We ran r2SCAN molecular dynamics on one impact of a neutral 50 eV Ar atom on low-cristobalite SiO2(101) carrying 4.9 non-geminal silanols per nm², with 2.5 HCl per nm² added (incident along the normal, aimed at a point 0.1 Å from the highest Si atom, on a line that passes 1.16 Å from H 0.5 Å above the top and 0.81 Å from O 0.1 Å below the top, slab at 0 K) (remark: not checked against measurements; the slab is thin for this impact; one trajectory, not a mean) and found that its kinetic energy of the reflected Ar is 2.32 eV, its share of its energy that the reflected Ar keeps is 4.6 %, its exit angle of the reflected Ar (from the normal) is 43 degrees and its scattering angle of the reflected Ar (from its incident direction) is 137 degrees. We ran r2SCAN molecular dynamics on one impact of a neutral 25 eV Ar atom on initially bare TiN(100), after adding 8.4 O per nm² (incident along the normal, on a line that passes 1.91 Å from O 0.2 Å above the top and 0.89 Å from N 2.0 Å below the top, slab at 0 K) (remark: not checked against measurements; one trajectory, not a mean) and found that its kinetic energy of the reflected Ar is 1.32 eV, its share of its energy that the reflected Ar keeps is 5.3 %, its exit angle of the reflected Ar (from the normal) is 30 degrees and its scattering angle of the reflected Ar (from its incident direction) is 150 degrees.